Relaxed structures from a DFT study of Au on Al's site in Al2O3 (R-3c)

They can include metastable forms, forms that only their symmetry keeps from distorting, and reference structures, such as a clean host or a free molecule. Many lattices were held, and may come from another functional. Learned potentials proposed many of the starting structures, and made any amorphous part.

A supercell with the defect (75 Al, 1 Au and 114 O atoms, charge -1, net moment 1 μB), relaxed in HSE06:
190
Lattice="4.7596 10.9917 -4.3321 7.1393 -9.6178 -4.3321 -11.8989 -1.374 -4.3321" pbc="T T T"
Al -0.005 0 -11.068
Al 0.012 -2.741 -10.61
Al -2.38 1.377 -10.59
Al 2.383 1.35 -10.588
O -3.127 -2.684 -9.978
O -3.203 -5.435 -9.858
O -0.831 -4.158 -9.842
O 1.66 -2.857 -9.751
O -0.719 -1.25 -9.757
O -3.314 0.027 -9.753
O 6.208 -0.008 -9.764
O -0.726 1.272 -9.755
O 4.026 -1.268 -9.742
O 1.459 -0.001 -9.742
O 4.033 1.249 -9.741
O 1.652 2.845 -9.746
O -3.113 2.863 -9.748
O -0.93 4.119 -9.743
O -3.121 5.383 -9.739
Al -4.777 -5.492 -8.915
Al 0.009 -5.518 -8.905
Al -2.396 -1.383 -8.944
Al 2.378 -1.376 -8.9
Al 7.143 -1.374 -8.925
Al 0.001 2.748 -8.902
Al 4.772 2.725 -8.885
Al -4.767 2.753 -8.903
Al -2.396 6.871 -8.891
Al -4.759 -8.241 -8.424
Al 2.38 -4.129 -8.425
Al -4.76 0.007 -8.433
Al -0.014 0 -8.416
Al 4.757 -0.005 -8.427
Al 9.512 -0.008 -8.424
Al -2.384 4.128 -8.425
Al 2.398 4.115 -8.418
Al -4.765 8.239 -8.423
Au -2.376 -4.128 -8.189
O 7.824 -0.069 -7.662
O -3.842 -9.623 -7.581
O -6.412 -8.363 -7.58
O -1.647 -8.417 -7.57
O -4.031 -6.756 -7.583
O 0.853 -6.82 -7.598
O -6.283 -5.535 -7.591
O 3.321 -5.494 -7.579
O 0.734 -4.243 -7.582
O 5.494 -4.232 -7.583
O -6.447 -2.617 -7.573
O 3.11 -2.64 -7.58
O 7.855 -2.624 -7.621
O -3.843 -1.369 -7.595
O 0.947 -1.359 -7.571
O 5.667 -1.374 -7.59
O 10.462 -1.376 -7.618
O -6.413 -0.107 -7.585
O 3.116 -0.108 -7.575
O -1.659 -0.023 -7.589
O -4.038 1.497 -7.582
O 0.729 1.49 -7.58
O 5.481 1.484 -7.58
O 10.243 1.481 -7.583
O 3.299 2.738 -7.561
O -6.22 2.754 -7.584
O -1.454 2.77 -7.579
O 8.064 2.756 -7.583
O -4.029 4.01 -7.582
O 0.735 4.013 -7.589
O 5.494 4.004 -7.567
O -6.386 5.613 -7.611
O -1.658 5.605 -7.575
O 3.111 5.61 -7.587
O -3.839 6.867 -7.58
O 0.925 6.865 -7.592
O -6.406 8.138 -7.584
O -1.658 8.133 -7.572
O -4.032 9.707 -7.575
O -1.241 -5.833 -7.531
O -4.31 -4.234 -7.517
O -1.537 -2.376 -7.525
Al -7.161 -6.884 -6.741
Al -2.378 -6.929 -6.725
Al 2.428 -6.891 -6.739
Al 4.758 -2.75 -6.737
Al -4.798 -2.703 -6.719
Al 0.042 -2.744 -6.72
Al 9.501 -2.72 -6.685
Al -7.137 1.375 -6.736
Al -2.384 1.407 -6.743
Al 2.377 1.373 -6.734
Al 7.139 1.381 -6.749
Al -4.76 5.491 -6.739
Al -0.001 5.496 -6.744
Al 4.76 5.494 -6.738
Al -2.379 9.614 -6.738
Al 2.384 -9.628 -6.257
Al 4.763 -5.492 -6.259
Al -7.158 -1.368 -6.258
Al 2.388 -1.365 -6.257
Al 7.117 -1.351 -6.3
Al -2.356 -1.326 -6.252
Al -9.518 2.743 -6.276
Al -4.762 2.745 -6.257
Al 0.004 2.752 -6.257
Al -2.383 6.869 -6.254
Al 2.381 6.868 -6.271
Al 7.133 6.871 -6.256
Al 0.028 -5.563 -6.249
Al -4.798 -5.494 -6.241
Al 4.754 2.748 -6.249
O 4.04 -9.729 -5.428
O 1.667 -8.15 -5.399
O 6.412 -8.135 -5.414
O 3.848 -6.873 -5.417
O -3.103 -5.612 -5.437
O 1.665 -5.62 -5.407
O 6.4 -5.618 -5.416
O -5.518 -4.007 -5.366
O -0.724 -4.02 -5.441
O 4.022 -4.01 -5.422
O -8.071 -2.748 -5.412
O -3.302 -2.741 -5.437
O 1.466 -2.746 -5.413
O 6.199 -2.738 -5.426
O -10.249 -1.485 -5.41
O -5.499 -1.48 -5.414
O -0.71 -1.464 -5.369
O 4.024 -1.482 -5.411
O -7.869 0.104 -5.412
O -3.108 0.124 -5.412
O 1.655 0.117 -5.411
O 6.393 0.126 -5.429
O -10.44 1.367 -5.418
O -5.672 1.359 -5.428
O -0.916 1.387 -5.405
O 3.835 1.375 -5.407
O -7.855 2.613 -5.434
O -3.107 2.641 -5.416
O 1.652 2.637 -5.418
O 6.404 2.644 -5.415
O -5.472 4.228 -5.417
O -0.729 4.237 -5.422
O 4.027 4.235 -5.416
O -3.299 5.495 -5.413
O 1.456 5.495 -5.432
O 6.214 5.496 -5.419
O -0.732 6.759 -5.429
O 4.032 6.756 -5.43
O 1.654 8.355 -5.437
O 6.407 8.358 -5.419
O 3.84 9.619 -5.426
O -0.904 -6.91 -5.348
Al 4.763 -8.251 -4.572
Al -2.376 -4.123 -4.599
Al 2.379 -4.126 -4.57
Al -9.517 -0.004 -4.567
Al -4.756 0 -4.569
Al 0.009 0.012 -4.559
Al 4.756 0.003 -4.57
Al -2.374 4.125 -4.572
Al 2.377 4.13 -4.576
Al 4.752 8.241 -4.58
Al 2.376 -6.875 -4.091
Al -4.767 -2.759 -4.087
Al -0.002 -2.737 -4.088
Al 4.756 -2.75 -4.087
Al -7.128 1.377 -4.08
Al -2.368 1.372 -4.094
Al 2.381 1.38 -4.09
Al 0.007 5.501 -4.095
Al 4.748 5.503 -4.086
O 0.917 -4.121 -3.255
O -1.651 -2.862 -3.261
O -4.028 -1.272 -3.257
O -6.209 -0.009 -3.25
O -1.649 2.859 -3.251
O 3.11 2.857 -3.253
O 0.914 4.099 -3.282
O 3.096 5.385 -3.263
O 3.093 -5.39 -3.247
O 3.101 -2.861 -3.248
O 0.737 -1.26 -3.238
O -1.451 0.005 -3.245
O 3.289 0.008 -3.244
O -4.003 1.241 -3.245
O 0.732 1.263 -3.246
Al -2.375 -1.374 -2.411
Al 2.378 -1.374 -2.403
Al 0.001 2.749 -2.407
Al 0.002 0 -1.92
